DFT results

When the (110) Pb4CdTe5 surface in I4/m, tetragonal (21.2 Å film) is calculated with DFT (PBEsol), the surface energy is 0.32 J/m².
When the (001) orthorhombic lanthanum scandate surface (5.6 Å film) is calculated with DFT (PBE) (remark: doubtful: it includes the strain energy of another functional's geometry), the surface energy is 1.14 J/m².
We ran r2SCAN meta-GGA on the (010) TiWGa6 surface in C2/m, monoclinic (7.6 Å film) (remark: doubtful: it includes the strain energy of another functional's geometry) and found that its surface energy is 1.49 J/m².
We ran DFT-LDA on the (001) rock-salt rubidium chloride surface (16.4 Å film) (remark: doubtful: it includes the strain energy of another functional's geometry) and found that its surface energy is 0.17 J/m².
We ran r2SCAN meta-GGA on the (100) surface of GaAl5As6 in C2/m (6.7 Å film) (remark: doubtful: it includes the strain energy of another functional's geometry) and found that its surface energy is 0.63 J/m².
In experiments on SiO2 (quartz, P3121), the mean surface energy is 0.78 J/m² (powder). When the (0001) alpha-quartz silicon dioxide surface in P3221, trigonal (7.3 Å film) is calculated with rigid-ion Morse (force field), the surface energy is 2.56 J/m².
We ran DFT (PBE) on the (11-20) AgBiPI surface in R3m, rhombohedral (8.1 Å film) (remark: doubtful: it includes the strain energy of another functional's geometry) and found that its surface energy is 0.10 J/m².
We ran MACE-MPA-0 (machine-learned potential) on the (100) CoFe surface in C2/m, monoclinic (8.5 Å film) and found that its surface energy is 2.61 J/m².
When the (010) surface of Mo4Ag in Fmmm (8.8 Å film) is calculated with DFT-LDA (remark: doubtful: it includes the strain energy of another functional's geometry), the surface energy is 2.69 J/m².
When the (11-20) surface of Rb2LiFeF6 in P-3m1 (9.1 Å film) is calculated with DFT (PBEsol) (remark: doubtful: it includes the strain energy of another functional's geometry), the surface energy is 0.31 J/m².
When the (110) surface of WMoN2 in Pmm2 (7.0 Å film) is calculated with DFT (PBEsol), the surface energy is 2.03 J/m².
We ran PET-OMAD-S (machine-learned potential) on the (110) HfZr2N3 surface in I4/mmm, tetragonal (6.9 Å film) and found that its surface energy is 1.42 J/m².
We ran DFT (PBE) on the (11-20) ordered AlP0.5Sb0.5 surface in R3m, rhombohedral (12.4 Å film) and found that its surface energy is 0.52 J/m².
We ran DFT (PBEsol) on the (10-10) LiC6 surface in P6/mmm, hexagonal (3.7 Å film) and found that its surface energy is 3.85 J/m².
We ran DFT-LDA on the (100) Ti3MoN2 surface in Imm2, orthorhombic (6.2 Å film) and found that its surface energy is 2.29 J/m².
When the (100) K3PtO2 surface in P42/mnm, tetragonal (12.5 Å film) is calculated with DFT (PBE), the surface energy is 0.45 J/m².
In experiments on the (110) surface of GaAs (F-43m), the surface energy is 0.86 J/m² (zinc-blende, (110) face). We ran revPBE on the (110) zinc-blende gallium(III) arsenide surface in F-43m, cubic (4.0 Å film) (remark: doubtful: it includes the strain energy of another functional's geometry) and found that its surface energy is 0.34 J/m².
When the (010) ordered ZnS0.5Se0.5 surface in Pmc21, orthorhombic (13.4 Å film) is calculated with Stillinger-Weber (force field), the surface energy is 0.86 J/m².
We ran PET-OMAD-S (machine-learned potential) on the (010) Ta3CN2 surface in Amm2, orthorhombic (4.6 Å film) and found that its surface energy is 3.10 J/m².
When the (100) HfNbO4 surface in Pmmn, orthorhombic (5.4 Å film) is calculated with PET-OMat-S (machine-learned potential), the surface energy is 1.29 J/m².
We ran PET-OMAD-S (machine-learned potential) on the (11-20) surface of InGaSb2 in P3m1 (8.9 Å film) and found that its surface energy is 0.39 J/m².
When the (11-20) ordered Sc0.5Al0.5N surface in P3m1, trigonal (10.0 Å film) is calculated with PET-OMAD-S (machine-learned potential), the surface energy is 1.48 J/m².
When the (0001) hexagonal lanthanum(III) oxide surface in P-3m1, trigonal (18.5 Å film) is calculated with PBE+D3(BJ) (remark: doubtful: it includes the strain energy of another functional's geometry), the surface energy is 0.97 J/m².
When the (11-20) surface of GaAlP2 in P3m1 (3.8 Å film) is calculated with SevenNet-0+D3(BJ) (machine-learned potential), the surface energy is 0.87 J/m².
When the (001) surface of Cu2Al3 in Immm (20.8 Å film) is calculated with DFT-LDA (remark: doubtful: it includes the strain energy of another functional's geometry), the surface energy is 1.07 J/m².
When the (100) ordered Mg0.2Zn0.8O surface in I-4, tetragonal (3.6 Å film) is calculated with DFT (PBE) (remark: doubtful: it includes the strain energy of another functional's geometry), the surface energy is 1.96 J/m².
When the (100) FeB-type hafnium monosilicide surface (10.3 Å film) is calculated with DFT (PBEsol), the surface energy is 2.71 J/m².
We ran r2SCAN meta-GGA on the (100) ordered Mg0.8Zn0.2O surface in C2/m, monoclinic (8.6 Å film) and found that its surface energy is 3.35 J/m².
In the lab, Ni (Fm-3m) shows a mean surface energy of 1.94 J/m² (at melting point, in vacuum, zero creep). We ran DFT (PBE) on the (0001) surface of hcp Ni in P63/mmc (4.0 Å film) (remark: doubtful: it includes the strain energy of another functional's geometry) and found that its surface energy is 1.76 J/m².
We ran EAM (force field) on the (100) FePd2Ni4 surface in C2/m, monoclinic (8.5 Å film) and found that its surface energy is 1.84 J/m².
We ran DFT (PBEsol) on the (001) MnP-type nickel monosilicide surface (13.8 Å film) and found that its surface energy is 2.15 J/m².
When the (0001) rhodium sesquioxide surface in R-3c, rhombohedral (9.4 Å film) is calculated with MACE-MPA-0 (machine-learned potential), the surface energy is 0.80 J/m².